Within SevenNet-0 (machine-learned potential), NdRu2CP (Cmcm) is found to have a formation energy per atom of -0.67 eV/atom.
UGa (#65) (started as Cmmm) was studied in r²SCAN (remark: doubtful), where its formation energy per atom equals -0.02 eV/atom.
Within GGA-PBEsol, Mg3ZnTi2Si2O12 (P1) is found to have a cell volume per atom of 10.9 Å³ per atom.
Within OFR2, Sn2BiScSe2S3 (Cm) is found to have a direction-averaged hole mass m<sub>h</sub> (harmonic mean) of 0.365 m_e.
Within GGA-PBEsol, Ag<sub>5</sub>FCl<sub>4</sub> (#139) (+2.4% biaxial strain in the (001) plane) is found to have an E(ε) − E(0) of 3.285 meV per atom and an avg. in-plane stress (+ = tension) of 1.107 GPa.
Ba<sub>4</sub>Hf<sub>3</sub>TiO<sub>11</sub> (#99) was studied in MACE-MPA-0 (machine-learned potential), where its shear modulus (VRH average) equals 77.56 GPa, its polycrystalline Young's modulus (Hill) equals 195.0 GPa, its isotropic Poisson ratio (VRH) equals 0.257, its isotropic aggregate V<sub>P</sub> equals 5.656 km s⁻¹, its polycrystalline shear wave velocity equals 3.233 km s⁻¹ and its Debye characteristic temperature from elastic data equals 429.8 K.
Within r²SCAN, Ca5Bi2O2 (P4/mmm) is found to have a direction-averaged hole mass m<sub>h</sub> (harmonic mean) of 0.222 m_e.
Ti3Co2NiSi3 (Cm) was studied in PET-OMat-S (machine-learned potential), where its formation energy per atom equals -0.38 eV/atom.
Within r²SCAN-L, ordered Zr<sub>0.5</sub>Ti<sub>0.5</sub>PdCuAl (#115) is found to have a formation energy per atom of -0.54 eV/atom.
Within r²SCAN, TaNb3Ni8 (P3m1) (+1% biaxial strain in the (10-10) plane) is found to have a cell volume per atom of 12.8 Å³ per atom.
Ag<sub>2</sub>CuTiSe<sub>4</sub> (#82) was studied in GAM, where its density of states within about 0.2 eV of the Fermi energy equals 0.784 states/eV per atom.
ordered Ga<sub>0.8</sub>Al<sub>0.2</sub>P<sub>0.4</sub>As<sub>0.6</sub> (#44) (-2.4% biaxial strain in the (010) plane) was studied in HSE, where its computed minimum vertical band gap equals 1.703 eV and its median optical transition energy equals 5.284 eV.